Computed values

LAK predicts that hexagonal VCrIr3Ni3 (space group P-6m2, No. 187) (remark: doubtful) has a DOS within ~0.2 eV of EF of 0.779 states/eV per atom, an electron spin polarization in an energy window around EF of 34.75 % and a largest local spin magnetic moment μ_spin of 2.664 μB.
r²SCAN gives orthorhombic Mg3Hf2TiIr3Al3 (space group Imm2, No. 44) (+0.75% biaxial strain in the (001) plane) (remark: without LO-TO splitting) a highest Γ-point phonon frequency of 387 cm⁻¹.
PET-OMat-S (machine-learned potential) predicts that CdHg4Zn3Se8 (space group R3m) has a bulk modulus B0 of 46 GPa.
PET-OMat-S (machine-learned potential) predicts that tetragonal Sr2PtAuN (space group P4/mmm, No. 123) has an isotropic shear modulus μ (Hill approximation) of 28.86 GPa, a VRH-averaged elastic modulus E of 75.51 GPa, an elastic stiffness constant C11 of 97.27 GPa, an elastic stiffness constant C12 of 23.77 GPa, an elastic stiffness constant C13 of 43.18 GPa and an elastic stiffness constant C33 of 236.2 GPa.
LDA predicts that cubic Cu3AsSe4 (space group P-43m, No. 215) has a DOS within ~0.4 eV of EF of 0.455 states/eV per atom and a largest normal-mode wavenumber at the simulation cell's Brillouin-zone center of 230.2 cm⁻¹.
HSE gives cubic Ca2AuSb (space group Fm-3m, No. 225) a calculated direct band gap of 0.321 eV.
LAK gives MoRuNi2 (space group I4/mmm) a calculated energy gap of 0.00 eV.
GGA-PBEsol predicts that half-Heusler ErPtBi (on the lattice of ErPtSb) has a DOS within ~0.2 eV of EF of 2.677 states/eV per atom, a mean carrier speed at the Fermi energy of 0.696 10⁵ m/s, an electron spin polarization in an energy window around EF of -90.96 % and a largest local spin magnetic moment μ_spin of 2.624 μB.
HSE gives tetragonal CdNbPd2 (space group P4/mmm, No. 123) a ΘD (elastic) of 319.6 K.
LDA predicts that tetragonal FePdP (space group P4/nmm, No. 129) has a DOS within ~0.2 eV of EF of 1.029 states/eV per atom, an electron spin polarization in an energy window around EF of -49.95 % and a largest local spin magnetic moment μ_spin of 0.577 μB.
AM05 predicts that rhombohedral LiPbSeI (space group R3m, No. 160) (remark: doubtful: it includes the strain energy of another functional's geometry) has a ΔHf of -0.86 eV/atom.
GGA-PBEsol predicts that monoclinic ScInAl2N4 (space group Cm, No. 8) has an orientationally averaged effective hole mass (harmonic average) of 0.677 m_e, an isotropic shear modulus μ (Hill approximation) of 136.7 GPa, a VRH-averaged elastic modulus E of 337.8 GPa, a νH of 0.236 and a longitudinal acoustic velocity (polycrystalline average) of 8.486 km/s.
GGA-PBEsol predicts that tetragonal HfNiAl5 (space group P4/mmm, No. 123) has a ΔHf of -0.43 eV/atom.
PET-OMat-S (machine-learned potential) predicts that orthorhombic NiSbSe (space group Pmn21, No. 31) (remark: without LO-TO splitting) has a highest Γ-point phonon frequency of 212 cm⁻¹.
OFR2 predicts that tetragonal CaIrNiP2 (space group I-4m2, No. 119) has a volume per atom of 15.0 Å^3/atom.
r2SCAN+D3(BJ) gives Cs2NaAlBr6 (space group Fm-3m) a static relative permittivity of 7.0.
MACE-MPA-0 (machine-learned potential) predicts that tetragonal Ta2NbVN4 (space group P4mm, No. 99) (remark: not the ground state) has a volume per atom of 10.4 Å^3/atom.
r²SCAN gives trigonal VWCN (space group P3m1, No. 156) (remark: doubtful) a phonon resistivity ρph perpendicular to c at T = 300 K of 25.65 μΩ cm, a phonon-limited resistivity along the c axis at 300 K of 24.57 μΩ cm, a total EPC strength λ of 0.110 and an electronic MFP λe (T = 300 K) of 17.87 nm.
HSE gives rhombohedral In3GaP3Sb (space group R3m, No. 160) (+3% uniaxial strain along [1-100]) a calculated energy gap of 0.53 eV.
HSE predicts that rhombohedral Pb3Zn2Se5 (space group R3m, No. 160) (+2% biaxial strain in the (0001) plane) has a calculated direct band gap of 1.261 eV.
Stillinger-Weber (force field) predicts that rhombohedral Zn6S3Se2Te (space group R3m, No. 160) has a minimum optical phonon frequency ω_min at the Γ point (imaginary modes negative) of 37.92 cm⁻¹.
HSE predicts that cubic InLiSn (space group F-43m, No. 216) has a ΔHf of -0.12 eV/atom.
GGA-PBEsol gives tetragonal Hf2Zr4Ni3Ru3 (space group I4/mmm, No. 139) a shear sound speed (polycrystalline) of 2.116 km/s and a ΘD (elastic) of 280.2 K.
optB86b-vdW gives cubic BaPt4Cd (space group F-43m, No. 216) (on the lattice of BaPt4In) a DOS within ~0.2 eV of EF of 0.752 states/eV per atom.